Simulation summary

Formula & Symmetry & Case & Theory & Remark & Result \\
\hline
Pt3Ge2 & Cmcm & - & PBE & - & DOS within ~0.4 eV of E_F 0.411 states/eV per atom \\
trigonal HfTiS2Se2 & P-3m1, no. 164 & - & PBE & doubtful & DOS within ~0.4 eV of E_F 0.242 states/eV per atom \\
triclinic Pt5S2Se8 & P1, no. 1 & neutral platinum antisite on the selenium site (PtSe) (site 8 of 8), 30-atom supercell & r2SCAN & - & DOS within ~0.4 eV of E_F 0.146 states/eV per atom \\
monoclinic Ti2GeSi3 & P2, no. 3 & - & PBE & - & DOS within ~0.4 eV of E_F 0.348 states/eV per atom \\
CoNiSi4 & I41/amd & - & PBEsol & - & DOS within ~0.4 eV of E_F 0.203 states/eV per atom \\
rock-salt ZrN & Fm-3m, no. 225 & sulfur dopant on a nitrogen site (SN), site fraction 1/16 & revTPSS & - & DOS within ~0.4 eV of E_F 0.315 states/eV per atom \\
trigonal WNbSe2Te2 & P3m1, no. 156 & - & PBE+D3(BJ) & - & DOS within ~0.4 eV of E_F 0.469 states/eV per atom \\
Mo3C2P & R32 & Se substituting for C, 1 in 8 & PBE & - & DOS within ~0.4 eV of E_F 0.381 states/eV per atom \\
orthorhombic Pd2SiGe & Pmc2_1, no. 26 & gallium dopant on a silicon site (GaSi), site fraction 1/8 & r2SCAN & - & DOS within ~0.4 eV of E_F 0.245 states/eV per atom \\
orthorhombic Ti3MoSi8 & Imm2, no. 44 & neutral silicon monovacancy (VSi) (next to 2 Mo, 4 Si and 2 Ti), 36-atom supercell & r2SCAN & - & DOS within ~0.4 eV of E_F 0.317 states/eV per atom \\
orthorhombic Fe4Pt5Ni7 & Cmm2, no. 35 & - & AM05 & - & DOS within ~0.4 eV of E_F 0.970 states/eV per atom; degree of spin polarisation around E_F -47.85 %; max. atomic spin moment m_s 3.027 Bohr magnetons \\
trigonal TiPt2Se6 & P-3m1, no. 164 & arsenic dopant on a selenium site (AsSe) (site 1 of 3), site fraction 1/24 & GFN1-xTB (tight binding) & - & DOS within ~0.4 eV of E_F 0.886 states/eV per atom \\
rhombohedral Ge9Sn & R3m, no. 160 & neutral germanium monovacancy (VGe) (site 6 of 9), 30-atom supercell & GFN1-xTB (tight binding) & - & DOS within ~0.4 eV of E_F 0.301 states/eV per atom \\
monoclinic Th3B2C3 & P2/m, no. 10 & oxygen dopant on a boron site (OB), site fraction 1/8 & PBEsol & - & DOS within ~0.4 eV of E_F 0.346 states/eV per atom \\
rutile-type IrO2 & - & tantalum dopant on an iridium site (TaIr), site fraction 1/8 & BLYP & - & DOS within ~0.4 eV of E_F 0.406 states/eV per atom \\
orthorhombic Ta2WMoS8 & Pmm2, no. 25 & neutral sulfur monovacancy (VS) (next to 2 Mo and 1 Ta), 24-atom supercell & PBE & doubtful & DOS within ~0.4 eV of E_F 0.436 states/eV per atom \\